First-principles data

At the r²SCAN level, a vacant O site with 2 N occupying 2 adjacent O sites, near the amorphous HfO2/amorphous In2O3 interface (at a depth of 5.4 Å in amorphous HfO2 from interface 1) (remark: one site in one model; one charge is only metastable; a nearby site is lower; a lower state of another sort isn't counted; the defect moves or rebonds away from this site; includes a wider rearrangement of the stack; an unsure charge correction; the same calculation in HSE06 missed its lab check) shows a Fermi level above the amorphous In2O3 VBM at which charge states +4 and +3 have equal formation energy of 3.03 eV.